Simulation summary

InGa3P2As2 [Pm] (on the lattice of InGa3P2Sb2) was studied in PET-OMat-S (machine-learned potential) (remark: without LO-TO splitting), where its highest zone-center phonon equals 280 cm-1.
hexagonal RhSn [P6_3/mmc] was studied in DFT (r2SCAN) (remark: without LO-TO splitting), where its highest zone-center phonon equals 206 cm-1.
Measurements on S (orthorhombic (rhombic), Fddd) find a highest zone-centre phonon of 473 cm⁻¹ (polycrystal, 300 K, Raman-active Ag internal mode, Raman scattering). Within DFT (LDA), orthorhombic S (elemental sulfur) [C222_1] (remark: without LO-TO splitting) is found to have a highest zone-center phonon of 551 cm-1.
orthorhombic ordered Al0.6In0.4As [Imm2] was studied in hybrid DFT (HSE06) (remark: without LO-TO splitting), where its highest zone-center phonon equals 358 cm-1.
orthorhombic La2PdCu [Amm2] was studied in hybrid DFT (HSE06) (remark: without LO-TO splitting), where its highest zone-center phonon equals 128 cm-1.
trigonal ScInWO6 [P-31c] was studied in MACE-MPA-0+D3(BJ) (machine-learned potential) (remark: without LO-TO splitting), where its highest zone-center phonon equals 788 cm-1.
KCuAl2Se4 [I-4] was studied in DFT (r2SCAN) (remark: without LO-TO splitting), where its highest zone-center phonon equals 369 cm-1.
hexagonal AuPd [P-6m2] was studied in DFT-PBEsol (remark: without LO-TO splitting), where its highest zone-center phonon equals 191 cm-1.
Within r2SCAN+D3(BJ), WMo3Se4Te4 [P3m1] (+2.25% shear strain between [1-100] and [11-20]) (remark: without LO-TO splitting) is found to have a highest zone-center phonon of 344 cm-1.
V4NbSi4 [I4/m] was studied in PET-OMat-S (machine-learned potential) (remark: without LO-TO splitting), where its highest zone-center phonon equals 466 cm-1.
Within DFT (r2SCAN), tetragonal Y3Ru2In [P4/mmm] (+2% biaxial strain parallel to (110), zero out-of-plane strain) (remark: without LO-TO splitting) is found to have a highest zone-center phonon of 207 cm-1.
Within rVV10, rhombohedral Bi3InS6 [R3m] (+3% (0001) biaxial strain) (remark: without LO-TO splitting) is found to have a highest zone-center phonon of 240 cm-1.
Within DFT (r2SCAN), Cu2CdSiS4 [Pmn21] (at 2.5 GPa) (remark: without LO-TO splitting) is found to have a highest zone-center phonon of 535 cm-1.
Within rVV10, monoclinic CsHI2 [C2/c] (remark: without LO-TO splitting) is found to have a highest zone-center phonon of 750 cm-1.
Within DFT-PBEsol, VRh2Ir [P4/mmm] (remark: without LO-TO splitting) is found to have a highest zone-center phonon of 234 cm-1.
B2PAs [P-4m2] (-0.75% biaxial strain in the (100) plane) was studied in GFN1-xTB (tight binding) (remark: without LO-TO splitting), where its highest zone-center phonon equals 755 cm-1.